Q: What does optB86b-vdW on r2SCAN geometries give for Ga migration by the vacancy mechanism in TaN (P-6m2) (on N's site, paired with a vacancy of N) (remark: not checked against measurements; activation energies built on it missed their lab check)?
A: The Em in the (001) plane is 3.82 eV, the upper-bound activation energy for migration in three dimensions is 5.91 eV and the highest transition-state energy among the impurity hops, referenced to the ground-state impurity–vacancy complex is 2.26 eV.

Q: What does optB88-vdW//rev-vdW-DF2 give for AlClF2 at Al-terminated ZrAl3(110) (D0₂₃ phase) (remark: the same calculation in rev-vdW-DF2 missed its lab check)?
A: The adsorption energy E_ads (negative = bound) is -2.34 eV and the formation energy w.r.t. Al(s) + HCl(g) + HF(g) + H2(g) is -6.15 eV.

Task: estimate the r2SCAN + Landauer transport result for Al on the Si site at the Σ9 (221)[1-10] symmetric tilt GB in CaF₂-type CoSi2 (boundary loaded with 2.36 solute atoms per nm²) (remark: this method missed its lab check on pure metals' clean boundaries; may not be converged).
Answer: solute-induced increase in specific grain boundary resistance -0.22 fΩ m², specific resistance (resistance × area) 1.76 fΩ m², mean electron reflection probability 58.9 % and Landauer conductance divided by cross-sectional area 0.3343 ×10¹⁵ S/m²

Q: What does DFT (r2SCAN) give for the vacancy-carbon pair (VSi–CSi) in 4H-SiC (hk configuration on Si sites, total magnetic moment 2 μ_B for q = -2 and 1 μ_B for q = -3) (remark: the spin is unsure; such values missed their lab check)?
A: The luminescence band width at 0 K for capture of a hole by the defect with charge -3 is 0.33 eV.

Task: estimate the LAK on r2SCAN geometries result for an In atom (with a share of the trapped electrons; neighbours O at 2.09, 2.09, 2.14 and 2.63 Å; nearest metal In at 2.88 Å; 2.19 Å from the defect) at an O vacancy (charge 0; the missing O was bonded to 4 In; nearest metals In at 1.7 Å, In at 2.2 Å, In at 2.3 Å, In at 2.6 Å and In at 3.8 Å) in amorphous In2O3 (remark: such values missed their lab check, which had only other elements; a learned potential made the glass; it may ionize in a larger cell; includes a lasting rearrangement of the glass).
Answer: C_Q (e²qQ/h) of ¹¹⁵In 228 MHz and η (EFG) 0.65

Q: What does r2SCAN+rVV10 give for the etch step *TaF3 + *F → TaF4(g) (the Ta is an adatom, and takes F from the terrace) on Ta(110) whose terrace holds 0.8 F atoms per nm² (surface area of 1.23 nm² per cell) (remark: its electronic state is in doubt)?
A: The ZPVE correction to the reaction barrier is -0.01 eV.

Task: estimate the PBEsol on r2SCAN geometries result for Pt interstitial in a-HfO2 (εF = Eg/2, referenced to the VBM) (remark: not checked against measurements; a learned potential made the glass).
Answer: energetically favored charge state 0.00 e

Q: What does TASK give for a Ge dangling bond (backed by two Si and one Ge) with B in place of the Ge near the interface of SiO2 on relaxed Si0.25Ge0.75(001) (distance from interface 1 into the Si0.25Ge0.75: 1.4 Å) (remark: one site in one model; shallow levels aren't counted)?
A: The stable charge state at the VBM of Si0.25Ge0.75 is 0.00 e and the stable charge state at the CBM of Si0.25Ge0.75 is -1 e.

Task: estimate the harmonic transition-state theory on r2SCAN+rVV10//rev-vdW-DF2 result for *Ru(CH2CHCH2)2 → *Ru(CH2CHCH2)(CH2CCH2) + *H over Ru(0001) (remark: the same calculation in rev-vdW-DF2 missed its lab check on barriers).
Answer: log10 of the forward rate constant in s⁻¹ at 200 °C 8.3, log10 of the forward rate constant in s⁻¹ at 300 °C 9.1, log10 of the forward rate constant in s⁻¹ at 400 °C 9.7 and log10 of the reverse reaction rate per site in s⁻¹ at unit coverages and 300 °C 4.3

Q: What does hybrid DFT (HSE06) give for a Si vacancy near the interface of Al2O3 on the (0001) face of 4H-SiC (in 4H-SiC, 1.4 Å from C-face Al2O3/4H-SiC(000-1) interface 2, site coordinated by 4 C) (remark: one site in one model; the defect moves or rebonds away from this site; includes a wider rearrangement of the stack; not converged with the cell's size; this method missed its lab check; includes rebonding)?
A: The offset ΔQ of the potential energy minima in the configuration coordinate diagram, +2/0 is 12.3 amu^½ Å.

Q: What does PBEsol ΔSCF on HSE06 geometries give for an N atom (bonded to 1 Si at 1.87 Å, 1 Al at 1.90 Å and 2 Ga at 1.96 to 1.98 Å; 0.0 Å from the defect's centre; 0.7 Å into the Al0.25Ga0.75N from the interface at the N face (000-1) of Al0.25Ga0.75N) at an N dangling bond (backed by two Ga and one Al) (charge -1; 0.7 Å into the Al0.25Ga0.75N from the interface at the N face (000-1) of Al0.25Ga0.75N) in a stack of Al0.25Ga0.75N capped with Si3N4 on its polar surfaces (remark: atoms' shifts narrowly missed their lab check; one small model of the interface; the defect has rebonded away from its first site)?
A: The N 1s CLS vs. the same atom with the defect absent is -0.76 eV, the initial-state term of ΔEB(N 1s) relative to the same atom in the defect-free model is -0.43 eV and the screening part of the defect-induced N 1s core-level shift (same atom, with vs. without the defect) is -0.33 eV.

Task: estimate the HSE06 + a hydrogenic model with r2SCAN's band mass result for the lithium interstitial (Li_i) in 3R-MoS2 (remark: a lower state may be missing; this method missed its lab check).
Answer: trap level Et − Ev (+1/0) 1.22 eV and trap depth Ec − Et (+1/0) 0.08 eV

Q: What does HSE06 on r2SCAN geometries give for a Ga atom (neighbours O at 1.81, 1.89 and 1.89 Å; H at 1.83 Å; nearest metal Ga at 2.54 Å; 1.55 Å from the defect) at an O vacancy holding one H (charge 0; as H on metal; the missing O was bonded to 3 Ga; nearest metals Ga at 1.6 Å, Ga at 2.0 Å, Ga at 2.1 Å, Zn at 3.2 Å and Zn at 3.3 Å) in amorphous Ga-Zn oxide (Ga:Zn = 1:1) (remark: a learned potential made the glass; it may ionize in a larger cell; this form is never the stable one in HSE06)?
A: The integrated s spin density within the atom's PAW sphere is 0.044 electrons, the p component of the local spin magnetization in the PAW sphere is 0.050 electrons and the d spin density integrated over the atom's PAW sphere is 0.021 electrons.

Task: estimate the r2SCAN+rVV10//rev-vdW-DF2 result for an adlayer of atomic Si on Rh(100) (1.16 nm² cell) (remark: at best metastable in rev-vdW-DF2).
Answer: mean energy of formation per adsorbate from SiH4(g) and H2(g) at 16.3 per nm² -1.24 eV

Q: What does r2SCAN+rVV10 give for HCl-loaded (8.6 per nm²) AlN(10-10) with one OH bound to each top Al and one H bound to each top N (surface area of 0.93 nm² per cell) (remark: a rebuilt layer, which a real surface needn't reach; from a provisional projection; the starting surface has a lower form)?
A: The ⟨ICOHP⟩ of Cl–Al bonds, added Cl bound to 1 Al is -5.61 eV and the mean ICOBI per Cl–Al bond, added Cl with 1 Al neighbours is 0.64.

Q: What does hybrid DFT (HSE06) give for a vacancy of Ge next to interstitial Li in diamond-cubic Ge (Fd-3m) (net spin 1 μB at charge -2 and 0 μB at charge -3)?
A: The trap level Et − Ev (-2/-3) is 0.49 eV and the trap depth Ec − Et (-2/-3) is 0.30 eV.